Compound & Space group & Case & Functional & Remark & Result \\
\hline
L21 VNi$_{2}$Ga & - & - & PBEsol & - & enthalpy of formation -0.32 eV per atom \\
Mn$_{3}$Fe$_{3}$Ni & R3m, #160 & Ru$_{\mathrm{Fe}}$ center (next to 6 Fe, 5 Mn and 3 Ni), 1 out of 12 & r²SCAN & doubtful: the cells may be in different spin or electronic states, so their differences needn't come from the stated change & substitution energy E$_{sub}$ -0.01 eV \\
CaRh$_{2}$B$_{2}$ & Fddd, #70 & V$_{\mathrm{Ca}}$ (q = 0) center, supercell size: 30 atoms & r²SCAN & - & average outward breathing displacement of the defect's nearest neighbours 0.007 Å; max. displacement of host atoms 0.073 Å \\
Ni$_{5}$As & C2/m, #12 & (110)-oriented surface, d$_{slab}$ = 12.2 Å & PBEsol & - & γ$_{surf}$ 1.84 J/m^2 \\